Simulation summary

- BeB2O4 in R-3, (13-41) surface: r2SCAN meta-GGA surface energy 1.50 J/m²
- (110) Ru2TaIn surface in Fm-3m: r²SCAN+rVV10 E_vac − E_F 4.60 eV
- BiScO3 (bismuth scandate) in I4/m: r2SCAN meta-GGA net spin moment 0.00 μ_B/atom
- Ta2Si (ditantalum silicide) in I4/mcm, (310)-oriented surface: r2SCAN meta-GGA surface energy 3.08 J/m²
- LiVO3 (lithium metavanadate) in Pca2_1: r²SCAN+U bulk modulus B 47 GPa
- Mn2MoN3 in P6_3/mmc: r2SCAN meta-GGA theoretical density 7.03 g/cm3, decomposition energy (negative if stable) 19 meV per atom, cohesive energy E_c 5.01 eV per atom, total density of states (TDOS) at E_F 0.28 per eV per atom
- Y3Ga3Ir2O12 in Ia-3d, neutral Ga vacancy: r2SCAN meta-GGA change in net magnetic moment per vacancy 3 Bohr magnetons
- Ca2Fe2O5 (dicalcium ferrite) in P-3m1: HSE06 hybrid DFT E_form -2.30 eV per atom [experimental value: Ca2Fe2O5 (Pnma): formation enthalpy = -2130.1 kJ/mol (298 K)]